Computed values

harmonic transition-state theory on r²SCAN+rVV10//rev-vdW-DF2 gives the CH$_{2}$C–H bond-breaking step CH$_{2}$CH* → CH$_{2}$C* + H* on Al-terminated D023-ZrAl$_{3}$(110) (remark: the same calculation in rev-vdW-DF2 missed its lab check on barriers) a decadic logarithm of the forward rate coefficient in s⁻¹ at 200 °C of 4.8, a decadic logarithm of the forward rate coefficient in s⁻¹ at 300 °C of 6.2, a decadic logarithm of the forward rate coefficient in s⁻¹ at 400 °C of 7.2 and a log10 of the backward rate constant in site⁻¹ s⁻¹ at 300 °C and unit coverages of 6.7.
r2SCAN gives an O atom (bonded to 4 Zn; 2.91 Å from the defect) at interstitial H (charge -1; as H on metal; nearest metals Zn at 1.7 Å, In at 1.9 Å, In at 2.8 Å, Zn at 2.8 Å and Zn at 2.9 Å) in a-In-Zn-O (cation ratio In:Zn = 1:5) (remark: such values missed their lab check; a learned potential made the glass; usually not the lowest form at this charge) a nuclear quadrupole coupling constant C_Q of ¹⁷O of 2.44 MHz and a quadrupolar asymmetry of 0.44.
LAK on r²SCAN geometries predicts that an O atom (bonded to 4 In; 3.61 Å from the defect) at interstitial H (charge -1; as H on metal; nearest metals In at 1.9 Å, In at 1.9 Å, Zn at 2.3 Å, In at 2.7 Å and Ga at 3.3 Å) in a-In–Ga–Zn–O with cation ratio In:Ga:Zn = 3:2:1 (remark: such values missed their lab check; a learned potential made the glass; usually not the lowest form at this charge) has a nuclear quadrupole coupling constant C_Q of ¹⁷O of 0.81 MHz.
optB88-vdW//rev-vdW-DF2 gives the elementary step CH$_{3}$OH* ⟶ CH$_{2}$OH* + H* on a Ru(10$\bar{1}$5) surface precovered with trimethylenemethane, C(CH2)3, at 2.2 nm⁻² (1.35 nm² cell, tmm: trimethylenemethane) (remark: the same calculation in rev-vdW-DF2 missed its lab check on clean surfaces' barriers; the layer has a lower arrangement that the search missed; the barrier may be far too high, as the path may not begin at the reactant's lowest pose; counts from the reactant's rearranged layer; the top may be too high, as its layer is in a higher form than the reactant's; the search may have missed a lower arrangement of the layer) a ΔE$_{TS}$ relative to the clean surface (gas-phase reference for both) of 0.38 eV.
HSE06 on r²SCAN+rVV10 geometries gives a free-standing (100) film of 6 cation layers cut from cubic (fluorite, Fm-3m) CeO2 (at +2% biaxial strain, bare) (remark: not checked against measurements; the k-mesh can miss a band edge) an energy from the valence band maximum to the vacuum level (average of both surfaces) of 7.79 eV, an E$_{ea}$ averaged over the two sides of 4.75 eV and a computed E$_{g}$ (counting any surface states) of 3.0 eV.
PBE0-D3(BJ) on r²SCAN+rVV10 geometries gives the reaction Si-O + H2S → Si-SH + H-O of one molecule with one Si-O bond in La$_{2}$Si$_{2}$O$_{7}$ in the amorphous state (site selected as typical, Si–O distance 1.66 Å, first shell of 4 O for the attacked Si and 2 Si for the leaving O, Si–O–Si = 118°) (remark: barely checked against measurements; a learned potential made the glass; other bonds change too; probably about 0.2 eV too low, to judge by coupled cluster on molecules; the search is unsure in glasses with a metal; the highest of 2 saddles; a higher saddle may lie on the way) an E$_{TS}$ (vs. free gas + empty glass) of 2.20 eV.
r²SCAN+rVV10 predicts that Hf$_{0.25}$Zr$_{0.75}$O$_{2}$:Mg (6.25 cat%) in the monoclinic P21/c phase with compensating V_O on 3.12% of sites (cell and ions relaxed to zero stress, single Zr$_{23}$Hf$_{7}$Mg$_{2}$O$_{62}$ SQS cell) (remark: not checked against measurements) has a smallest pseudocubic lattice constant of 5.133 angstrom, a pseudocubic lattice parameter b$_{pc}$, with a$_{pc}$ ≤ b$_{pc}$ ≤ c$_{pc}$ of 5.174 angstrom and a long-axis lattice parameter of the pseudocubic cell of 5.300 angstrom.
r²SCAN+rVV10//rev-vdW-DF2 gives CCCC(CF$_{3}$)O(ads) → CCCC(CF$_{2}$)O(ads) + F(ads) on Al/Cu-terminated θ-CuAl$_{2}$(101) (remark: the same calculation in rev-vdW-DF2 missed its lab check; the surface itself rearranges) an E$_{a}$ from the adsorbed reactant of 0.49 eV.
r²SCAN+rVV10 predicts that a freestanding (101)-oriented monoclinic ZrO$_{2}$ (P21/c) thin film with a thickness of 8 cation layers (2 H$_{2}$O adsorbed on each surface per 42 Å² cell) (remark: not checked against measurements) has a mean QTAIM charge of the cations in cation plane 1 from the surface (top and bottom averaged) of 2.66 e, a mean QTAIM charge of the cations in cation plane 2 from the surface (top and bottom averaged) of 2.68 e, a mean QTAIM charge of the cations in cation plane 3 from the surface (top and bottom averaged) of 2.67 e and a mean QTAIM charge of the cations in cation plane 4 from the surface (top and bottom averaged) of 2.68 e.
HSE06 + one-dimensional multiphonon theory predicts that the Be$_\text{Ga}$-V$_\text{O}$ associate in β-Ga$_{2}$O$_{3}$ (space group C2/m, no. 12) (Ga site with 6 O neighbours at a mean 2.00 Å and O site with 3 Ga neighbours at a mean 1.87 Å, magnetic moment 1 μ_B at q = 0 and 0 μ_B at q = -1, metastable configuration at q = 0) (remark: one charge is never the lowest (negative U); the host also self-traps holes; from an extrapolated curve; other routes probably dominate; such values missed their lab check badly, and real capture can be far faster) has a direct multiphonon hole capture cross-section at 300 K, charge state -1 of 4.1e-17 cm², a direct multiphonon hole capture cross-section at 150 K, charge state -1 of 2.2e-17 cm², a direct multiphonon hole capture cross-section at 450 K, charge state -1 of 9.9e-17 cm², a hole capture coefficient C$_{p}$ at 300 K by direct multiphonon capture, initial charge state -1 of 2.5e-10 cm³/s and an activation energy of the hole capture cross section near 300 K for charge state -1 of 0.05 eV.
ωB97M-V//ωB97X-D3(BJ) predicts that the reactant complex (RC) for the insertion reaction NiCl$_{2}$ + SiF$_{2}$ → Ni(SiClF$_{2}$)Cl in the gas phase (triplet spin state) (remark: not checked against measurements) has a 298 K enthalpy referenced to the isolated reactants of -65.2 kJ/mol.
HSE06 gives V_O plus 2 N replacing 2 neighboring O, near the a-HfO$_{2}$/a-InGaZn$_{4}$O$_{7}$ heterointerface (distance from interface 1 into the amorphous HfO$_{2}$: 0.2 Å) (remark: one site in one model; shallow levels aren't counted; involves a charge at which two N have bonded as N2 or its anion; the defect moves or rebonds away from this site; its depth differs with its charge) an equilibrium charge state for E$_{F}$ = E$_{VBM}$ of a-InGaZn$_{4}$O$_{7}$ of 6 e and a q(E$_{F}$ = E$_{CBM}$), a-InGaZn$_{4}$O$_{7}$ of 5 e.